First-principles data

* Cd2HgTe6Zn3 (P3m1, trigonal): PBE+D3(BJ) electron effective mass m* 0.05 mₑ